DFT results

We ran PBEsol on ordered Hf0.25Zr0.25Ti0.5O2 (C222) (uniaxial [010] strain of +2%, laterally clamped) and found that its calculated Eg is 2.3 eV. We ran PBEsol on CsTlNb2O7 (P4/mmm) (at 8 GPa) and found that its calculated Eg is 0.0 eV.